Simulation summary

When [WCl(OH)3(H2O)2]⁰(aq) (distorted octahedral, triplet) is calculated with ωB97M-V/SMD//B3LYP-D4 with no outer waters, the W IAO atomic charge is 1.65 e, the IAO atomic charge of the chlorine ligand is -0.56 e, the IAO group charge averaged over the hydroxide ligands is -0.48 e, the mean net charge per inner-sphere water molecule in the intrinsic atomic orbital basis is 0.18 e, the maximum hydrogen IAO charge is 0.444 e and the spin population at the W center is 1.87.